First-principles data

r²SCAN gives ScPd2Si3 (space group C2/m) a ⟨q_Bader⟩(Sc) of 1.64 e, a ⟨q_Bader⟩(Pd) of -1.20 e and a ⟨q_Bader⟩(Si) of 0.25 e.

r²SCAN predicts that TlPdCl3 (space group Pm-3m) has a ⟨q_Bader⟩(Tl) of 0.81 e, a ⟨q_Bader⟩(Pd) of 0.81 e and a ⟨q_Bader⟩(Cl) of -0.54 e.

r²SCAN gives ScNi5 (space group F-43m) a ⟨q_Bader⟩(Sc) of 1.60 e and a ⟨q_Bader⟩(Ni) of -0.32 e.

r²SCAN gives RbTi5Se8 (space group C2/m) a ⟨q_Bader⟩(Rb) of 0.83 e, a ⟨q_Bader⟩(Ti) of 1.59 e and a ⟨q_Bader⟩(Se) of -1.10 e.

r2SCAN+U predicts that Ba3Fe2HfO8 (space group P-3m1) has a ⟨q_Bader⟩(Ba) of 1.58 e, a ⟨q_Bader⟩(Fe) of 1.75 e, a ⟨q_Bader⟩(Hf) of 2.67 e and a ⟨q_Bader⟩(O) of -1.36 e.

r²SCAN predicts that Rb3Nb(O2)4 (space group I-42m) has a ⟨q_Bader⟩(Rb) of 0.89 e, a ⟨q_Bader⟩(Nb) of 2.76 e and a ⟨q_Bader⟩(O) of -0.68 e.

r2SCAN+rVV10 predicts that BaCuSb2 (space group P4/nmm) has a ⟨q_Bader⟩(Ba) of 1.26 e, a ⟨q_Bader⟩(Cu) of -0.06 e and a ⟨q_Bader⟩(Sb) of -0.60 e.

r²SCAN predicts that HfZr2Ni9 (space group P4/mmm) has a ⟨q_Bader⟩(Hf) of 1.62 e, a ⟨q_Bader⟩(Zr) of 1.59 e and a ⟨q_Bader⟩(Ni) of -0.53 e.

r²SCAN predicts that Pt3Ga2 (space group P63/mmc) has a ⟨q_Bader⟩(Pt) of -0.59 e and a ⟨q_Bader⟩(Ga) of 0.88 e.

r²SCAN predicts that Ni2In-type CaH2 (space group P63/mmc) has a ⟨q_Bader⟩(Ca) of 1.46 e and a ⟨q_Bader⟩(H) of -0.73 e.

r²SCAN gives TiTaMo (space group C2/m) a ⟨q_Bader⟩(Ti) of 1.08 e, a ⟨q_Bader⟩(Ta) of -0.07 e and a ⟨q_Bader⟩(Mo) of -1.02 e.

r2SCAN+rVV10 gives Ba2ScInSe5 (space group Cmc21) a ⟨q_Bader⟩(Ba) of 1.45 e, a ⟨q_Bader⟩(Sc) of 1.81 e, a ⟨q_Bader⟩(In) of 1.10 e and a ⟨q_Bader⟩(Se) of -1.16 e.

r2SCAN+rVV10 gives C10H11CoNO8 (space group P21) a ⟨q_Bader⟩(N) of -1.20 e, a ⟨q_Bader⟩(H) of 0.37 e, a ⟨q_Bader⟩(Co) of 1.43 e, a ⟨q_Bader⟩(C) of 0.57 e and a ⟨q_Bader⟩(O) of -1.26 e.

r²SCAN predicts that Cr3GaCN (space group P-3m1) has a ⟨q_Bader⟩(Cr) of 1.19 e, a ⟨q_Bader⟩(Ga) of -0.48 e, a ⟨q_Bader⟩(C) of -1.49 e and a ⟨q_Bader⟩(N) of -1.60 e.

r2SCAN+rVV10 gives C2Cl6 (space group Pnma) a ⟨q_Bader⟩(C) of 0.42 e and a ⟨q_Bader⟩(Cl) of -0.14 e.

r²SCAN gives TiCuAg (space group P4/nmm) a ⟨q_Bader⟩(Cu) of -0.56 e and a ⟨q_Bader⟩(Ag) of -0.10 e.